- Ir2InO6 [P-31m], (11-20) surface, 5.1 Å film: r2SCAN (remark: doubtful: the gap is so narrow that the bands may be crossed or inverted) calculated electronic band gap 0.13 eV
- Mg-Mn-Rh-Pt compound MgMnRhPt, slab model of the (110) surface, roughly 9 angstroms thick: PBEsol lattice parameter along the a axis 4.319 Å, unit cell dimension b 6.108 Å, mean nearest-neighbour distance 2.599 Å, thickness t measured between outermost atomic centres 7.090 Å
- Y4ScSe4 [I4/m], Zr substituting for Y, 1 in 16: PET-MAD-S 1.6 (machine-learned potential) ΔE_sub 1.22 eV
- Ba2GaAl4Si3 (barium gallium aluminum silicide) [P-4m2, #115], neutral Ga-on-Al antisite defect (site 2 of 3), 30-atom simulation cell, with respect to the elemental phases: r2SCAN formation energy -0.16 eV
- Ba2ZnSi2O7 [C2/c, #15], O-site Cl (site 4 of 4), on 1 of 14 sublattice sites: r2SCAN+D3(BJ) ΔE_sub 4.90 eV
- Y3Zn2Si4 (yttrium zinc silicide) [C2/m, #12], (001) face, film 15.7 angstroms in thickness: vdW-DF2 WF 4.49 eV
- Ca4GeS5, slab model of the (100) surface, film thickness ~9 Å, plane indexed on the ordered lattice, Cd replacing the outermost Ca atoms: HSE06 calculated electronic band gap 2.09 eV
- Y-Ag-Al compound Y3Ag2Al [P4/mmm, #123], (110) face, film 10.1 angstroms in thickness: LDA (remark: doubtful: it includes the strain energy of another functional's geometry) specific surface energy 1.25 J/m^2